optB88-vdW//rev-vdW-DF2 gives BH<sub>3</sub>(a) → BH<sub>2</sub>(a) + H(a) on the Mo(321) surface with a preadsorbed fluorine density of 10.8 atoms/nm² (slab cell with a surface area of 1.11 nm²) (remark: the same calculation in rev-vdW-DF2 missed its lab check on clean surfaces' barriers; any barrier to entering the layer is left out) an energy of the transition state relative to the gas-phase reactant of -1.16 eV.